Calculated properties

1. alpha-Al2O3 (space group R-3c), La on Al's site, charge +2, spin 1, about C1 symmetry, nucleus: O with 4 Al at 1.86 to 1.99 Å, 2.57 Å from the atom with the most spin: HSE06 principal component of A(¹⁷O) with the smallest absolute value 0.68 MHz, intermediate-magnitude principal value of the ¹⁷O hyperfine tensor 0.82 MHz, largest-magnitude principal value of the ¹⁷O hyperfine tensor -8.56 MHz, core spin-polarisation contribution to A_iso(¹⁷O) 2.49 MHz
2. clean (110) facet of Mo, pinacolborane adsorbed, supercell area of 1.12 nm²: optB88-vdW//r2SCAN+rVV10 (remark: not checked against measurements) adsorption energy for molecular (undissociated) adsorption, negative if favourable -1.79 eV
3. initially bare Al(111), after adsorbing 3.6 S per nm², removal of one surface atom as Al(g), 0.83 nm² cell: r2SCAN+rVV10 (remark: not checked against measurements; an upper bound) removal energy of the most easily removed site found, with surface species providing any ligands 4.58 eV
4. unsupported 5-cation-layer (111) slab cleaved from ferroelectric o-Hf0.5Zr0.5O2 (Pca21), polar axis c, Hf and Zr in alternate planes, at -3% biaxial strain, with 1 × (OH⁻ added on the positive face and H⁺ added on the negative face) per 43 Å² cell: one-shot HSE06 on r2SCAN+rVV10 orbitals and geometries (remark: not checked against measurements; sensitive to the arrangement of H; the k-mesh can miss a band edge) electron affinity χ of the positively poled surface, referenced to the bulk conduction band minimum 1.66 eV, electron affinity χ of the negatively poled surface, referenced to the bulk conduction band minimum 1.59 eV
5. clean anatase TiO2(101) surface, ordered monolayer of the alcohol C18H38O (R-OH → RO* + H*, R = octadecyl, H* on a surface anion), molecular coverage 5.17 nm⁻², 2 per periodic cell: BEEF-vdW on rev-vdW-DF2 geometries (remark: this kind of calculation missed its lab check; such changes were mostly too negative; protons moved, so the layer isn't quite the equation's product) change in work function after coating, taken as the vacuum-level step with band bending neglected -1.70 eV
6. uncovered (0001) face of ruthenium, C atom (in C10H9Ru; bonded to H, 2 C and Ru, and to Ru of the surface; one of 2 alike) of the adsorbed product of the step RuCp2 → C10H9Ru* + H* (RuCp2 dissociates at a C-H bond of a ring), at a coverage of 0.99/nm²: PBEsol ΔSCF on r2SCAN+rVV10 geometries (remark: not checked against measurements; the product may have lower forms) binding-energy shift ΔEB of the C 1s level from that of C bound to H, 2 C and Ru in gaseous Cp2Ru after addition of the adsorbate-free surface's work function φ -0.46 eV
7. reaction CH(g) + e⁻ → C⁺(g) + H⁻(g) + e⁻: ωB97M-V//ωB97X-D3(BJ) (remark: not checked against measurements) thermochemical onset at 0 K 14.00 eV
8. Si(111) with adsorbed H covering the rest of the surface, band of the bend of SiH bonded to three Si (2 modes per cell) at the reacting site after the step PH3(g) → PH2* + H* (at two neighbouring top atoms (bare Si and bare Si)), simulation cell of 1.2 nm²: r2SCAN+rVV10 (remark: not checked against measurements; this method's intensities are noisy on Si and Ge, and weak ones by twofold or more; the product may have lower forms) infrared intensity I⊥ (per cell, field perpendicular to the surface plane) 0.0 km/mol
9. Si dangling bond (three O back bonds) near the interface of SiO2 with the polar faces of 4H-SiC, 4.6 Å into the amorphous SiO2 from interface 1, the Si face, (0001), of 4H-SiC against SiO2, total charge 0, reaction: Si• + HF → Si-F + H: r2SCAN+rVV10 (remark: one path at one site in one model; the released atom ends up bonded, not free; an end point may not be fully relaxed; more than one step, with one saddle converged; not checked against measurements) energy of the transition state with respect to the neutral dangling bond plus free HF 0.47 eV
10. alpha-gallium nitride, substitutional Ag impurity at the Ga site, μ_tot(q = +1) = 3 μB, μ_tot(q = 0) = 2 μB: HISS (remark: such barriers missed their lab check, and real ones can be far lower) Eb,p (classical, CC diagram, q = 0 before capture) 0.22 eV, non-radiative hole-capture barrier by Marcus theory, starting from charge state 0 0.19 eV
11. NiAl3 (space group Pnma, #62), Ni self-interstitial: r2SCAN + transition-state theory with r2SCAN vibrations (remark: this method missed its lab check on diffusion in compounds) log10(D_defect,b / cm² s⁻¹) at 300 °C -9.5
12. amorphous Ta2O5 surface bearing 4.7 OH groups per nm², reaction BuPO3H2 → O2P(OH)Bu* + H* (by O-H scission; BuPO3H2 = butylphosphonic acid), supercell area of 1.27 nm²: optB88-vdW//r2SCAN+rVV10 (remark: r2SCAN+rVV10 missed its lab check on barriers; one patch of a glass that a learned potential made; the slab has a lower form) ΔE‡ (from the adsorbed state) 0.27 eV, apparent activation energy relative to the separated reactants -1.98 eV
13. the gas-phase dissociative ionization e⁻ + W(C2Me2)(CO)4 → W(CO)4 + MeC≡CMe⁺ + 2 e⁻, C2Me2: 2-butyne: ωB97M-V//ωB97X-D3(BJ) (remark: not checked against measurements) thermochemical onset at 0 K 11.77 eV
14. amorphous Si3N4 with 4.3 NH2 and 4.3 NH per nm², carrying the product of Ru(dmbd)(CO)3 → Ru(dmbd)(CO)2* + CO, reaction Ru(dmbd)(CO)2* + H2 → Ru(dmbd)(CO)2(H2) (which leaves the surface), supercell area of 1.16 nm²: r2SCAN+rVV10 (remark: one patch of a glass that a learned potential made; the slab has a lower form) Ru–H separation at the saddle point for the bond that forms 2.25 Å, Ru–N separation at the saddle point for the bond that breaks 3.33 Å, lower bound on the imaginary frequency along the reaction coordinate at the transition state 140 cm-1, ZPE contribution to the energy of the transition state measured from the separated reactants 0.03 eV
15. α-germanium telluride, substitutional Na impurity at the Ge site, chemical potentials referenced to the elemental phases: r2SCAN+rVV10 with HSE06 band edges (remark: not checked against measurements) midgap formation energy -1.93 eV, favored charge state for the Fermi level at the gap center -1 e
16. fluorine-terminated m-HfO2(-111) with a F surface density of 18.3 nm⁻², ligand transfer F* + SiCl4 → Cl* + SiFCl3, which hands Cl to a top Hf atom (originally bonded to 5 F and 3 O; already with 2 Cl in place of as many F; already 2.8 Å from its original site), cell area 1.31 nm²: r2SCAN+rVV10 (remark: the starting surface has a lower form; the surface is metastable, as it has a lower form) atomic charge of the reacting F atom at the transition state from Bader analysis -0.87 e, atomic charge of the reacting Si atom at the transition state from Bader analysis 3.04 e, atomic charge of the reacting Cl atom at the transition state from Bader analysis -0.63 e
17. tetragonal (P42/nmc) ZrO2 with Ba on 6.25% of the cation sites and compensating vacancies on 3.12% of the O sites, clamped to the polar phase's (001) plane at 0% biaxial strain, in its own lowest orientation, one quasi-random Zr30Ba2O62 cell: r2SCAN+rVV10 (remark: this method missed its lab check; the tetragonal cell is distorted, and is tetragonal only on average; linear only in small fields) average clamped static dielectric constant 33.8, out-of-plane static dielectric constant at fixed strain, with the fourfold axis along the film normal 29.8, lowest principal static κ at fixed strain 27.8, intermediate principal value of the clamped static dielectric tensor 34.5, highest principal static relative permittivity at constant strain 39.1
18. gaseous InMe(SH), name: methyl(sulfanyl)indium: PBE0-D3(BJ)//ωB97X-D3(BJ) (remark: not checked against measurements) vertical ionization potential 7.47 eV, adiabatic ionisation energy 6.53 eV, vertical electron affinity (VEA) 1.33 eV, adiabatic electron affinity (EA_a) 1.81 eV, anion vertical electron detachment energy (VEDE) 2.04 eV
19. reaction 3 MoO2Br2(g) + 4 SiHCl3(g) + 4 H2(g) → MoSi2(s) + 2 MoOBr3(g) + 2 SiCl4(g) + 4 HCl(g) + 4 H2O(g): optB88-vdW//rev-vdW-DF2 (remark: this method missed its lab check, putting depositions too far uphill) ΔE_rxn (electronic) 2.96 eV, ΔrG at 200 °C, pi = 1 bar for every gas 2.76 eV, ΔrG at 300 °C, pi = 1 bar for every gas 2.59 eV, ΔrG at 400 °C, pi = 1 bar for every gas 2.42 eV
20. I atom elimination from MnI(CO)4 upon gas-phase electron capture to leave the Mn(CO)4⁻ anion: PBE0-D3(BJ)//ωB97X-D3(BJ) (remark: not checked against measurements; the double hybrid and the other functionals disagree) thermochemical onset at 0 K 0.57 eV
21. K + Sn system (two neutral atoms in free space), lowest-energy spin-unrestricted solution found: scalar-relativistic r2SCAN expectation value of S² at a separation of 1.2 Å 0.76, expectation value of S² at a separation of 1.3 Å 0.76, expectation value of S² at a separation of 1.4 Å 0.76, expectation value of S² at a separation of 1.5 Å 0.76, expectation value of S² at a separation of 1.6 Å 0.76, expectation value of S² at a separation of 1.8 Å 0.76
22. second transition state in the aqueous cleavage of the Si-Cl bond of Si(OSiH3)(OH)2-Cl (a cluster model of SiO2 with leftover Cl) by HF, 3 further explicit waters, etchant at 1 mol/L, associative path; at this point: Si-Cl breaks: ωB97M-V/SMD//B3LYP-D4 Wiberg bond index of the Si–Cl bond to the leaving group 0.34, net atomic charge of the silicon centre from intrinsic atomic orbitals 1.89 e, IAO charge q(Cl) of the leaving atom -0.69 e
23. 4H-SiC (space group P63mc), O on C's site, 4H polytype, hexagonal (h) C site, charge +1, 1 unpaired electron, no free-carrier scattering, 1e20 defects/cm³, 300 K, relaxation-time approximation: PBEsol (partly with r2SCAN force constants) + T-matrix and Boltzmann transport (remark: the same calculation in r2SCAN missed its lab check on dopants that give free carriers; the defect's scattering is probably a little low; leaves out scattering by the defect's spin or reorientation; from a small supercell, whose images affect the defect strongly) frequency at which the cumulative κL reaches 50% of its total 2.6 THz, phonon mean free path at 50% cumulative thermal conductivity 1300 nm
24. wurtzite Al0.67Sc0.33N with B on 4.17% of the cation sites, stress-free, one quasi-random Al30Sc16B2N48 cell: LDA κ⊥ (static, perpendicular to c, fixed strain) 10.19, εzz (static, z ∥ c) at constant strain 15.58
25. hydroxylated α-cristobalite SiO2(101) with 4.9 single silanols per nm², reaction O-H* + SiPh(OMe)3 → O-SiPh(OMe)2* + MeOH (first ligand exchange), surface supercell of 1.63 nm²: rev-vdW-DF2//r2SCAN+rVV10 (remark: not checked against measurements) adsorption energy prior to reaction, negative for binding -1.07 eV, reaction energy from separated reactants to separated products -0.58 eV, reaction energy ΔE, separated reactants → separated products, at the most favorable site found -0.84 eV, product-complex energy relative to the separated reactants (products adsorbed, not yet desorbed) -0.97 eV, product desorption energy 0.39 eV
26. O in place of one Ni atom in the top plane of the Ni-terminated δ-Ni2Si(100) surface, axes b < a < c, O relaxes off the site: rev-vdW-DF2 (remark: this method missed its lab check on pure metals) segregation energy ΔE_seg referenced to a like site 4.4 Å beneath the surface (negative values favour this site) -2.10 eV
27. Cu self-diffusion along the coincidence interface of Cu(111) with two sheets of 2H-MoS2, coincidence-site match of 19:12 surface cells, θ = 6.6°, MoS2 strain -0.2%, -0.2%: RPBE+D4 (remark: the same calculation in r2SCAN missed its lab check; an idealized interface) energy of formation of a Cu vacancy 0.72 eV, self-interstitial formation energy E_f^SIA of Cu 1.60 eV
28. aqueous reaction of water with the InP model cluster In(OH)2(H2O)-PH2 that breaks the In–P bond, hydrolytic cleavage in neat water with 4 additional explicit waters: r2SCAN-D4/SMD//B3LYP-D4 (remark: this method missed its lab check; rough, as its top isn't a saddle; the metal has fewer neighbors than in many solids, so may react far more easily than its film; the metal may hold too few waters; ωB97M-V's barriers on metals are below measured ones) maximum Gibbs energy rise from the reactants or any minimum to a later transition state at 25 °C 119.1 kJ mol⁻¹, common logarithm of the transition-state theory (TST) rate per bond per second in pure water at 25 °C -8.1
29. wurtzite Al0.67Sc0.33N with Ge on 12.5% of the cation sites and compensating vacancies on 4.17% of the cation sites, stress-free, one quasi-random Al24Sc16Ge6N48 cell: r2SCAN+rVV10 Bader charge of Al (average) 2.49 e, Bader charge of Sc (average) 1.89 e, Bader charge of Ge (average) 2.05 e, Bader charge of N (average) -2.13 e
30. P42/nmc Hf0.5Zr0.5O2 containing 6.25 cation% La, compensating O vacancies on 1.56% and further uncompensated O vacancies on 1.56% of the O sites, cell and ions relaxed to zero stress, single Hf15Zr15La2O62 SQS cell: PBEsol (remark: not checked against measurements; the tetragonal cell is distorted, and is tetragonal only on average; the atoms moved further after the cell was relaxed, which leaves some stress) pseudocubic lattice parameter, shortest axis 5.097 Å, intermediate axis length of the pseudocubic unit cell 5.104 Å, longest cell edge in the pseudocubic setting 5.185 Å
31. amorphous InGaO_x (In/Ga = 3/1), In atom (bonded to 6 O; 3.84 Å from the defect) at interstitial H (charge +1; as a hydroxyl; nearest metals Ga at 2.4 Å, In at 2.5 Å, Ga at 2.5 Å, In at 2.6 Å and In at 3.3 Å): r²SCAN (remark: such values missed their lab check, which had only other elements; a learned potential made the glass) C_Q(¹¹⁵In) 84 MHz, quadrupolar asymmetry 0.11
32. BN (space group F-43m), Mg on B's site at the intrinsic stacking fault on (111), charge -1: PBEsol on r2SCAN geometries (remark: not checked against measurements) dopant segregation energy at the site closest to the fault plane, taken from the side of the polar fault with the lower dopant energy, negative values meaning segregation is favored -0.453 eV